DFT results

| crystal | space group | case | functional | result |
|---|---|---|---|---|
| C14 Laves phase Na$_2$Ba | - | In substitutional on Na (site 1 of 2), sublattice concentration 1/24 | optB88-vdW | density of states N(E) averaged over approximately E$_F$ ± 0.4 eV 0.779 states/eV per atom |
| Ir$_2$PdGa$_3$ | P4/mmm | (101)-oriented surface, 8.4 Å slab | DFT-PBEsol | density of states N(E) averaged over approximately E$_F$ ± 0.2 eV 0.458 states/eV per atom |
| Fe$_3$Co | C2/m | Ni substitutional on Fe (site 2 of 3), sublattice concentration 1/24 | DFT-r2SCAN | density of states N(E) averaged over approximately E$_F$ ± 0.4 eV 0.471 states/eV per atom; DOS spin polarization near E$_F$ -44.52 %; net magnetic moment of the simulation cell (spin only) 76.93 Bohr magnetons; largest atomic spin magnetic moment 2.876 Bohr magnetons |
| wurtz-stannite Ag$_2$CdSiS$_4$ | - | Ga substitutional on Si, sublattice concentration 1/4 | DFT-HSE06 | energy of substitution 1.30 eV |